Calculated properties

cubic magnesium cadmium telluride (Mg$_3$CdTe$_4$) (#215), Cr-for-Mg substitution (Cr$_{\mathrm{Mg}}$), ordered alloy by hybrid DFT (HSE06) (remark: this method missed its lab check on levels) -> FWHM at 300 K of the luminescence from hole capture by a centre of charge -1 0.25 eV
cubic indium aluminum phosphide (InAl$_3$P$_4$) (#215), Ti-for-Al substitution (Ti$_{\mathrm{Al}}$), ordered alloy by hybrid DFT (HSE06) (remark: this method missed its lab check on levels) -> PL FWHM (300 K, electron capture, initial charge +1) 0.28 eV